formula  space group  case  method  formation energy E$_f$ [eV]
Ge$_2$Ir$_3$La  P6/mmm, #191  neutral germanium vacancy (V$_\text{Ge}$), 36-atom cell, from the pure elements  PET-OMAD-S (machine-learned potential)  2.0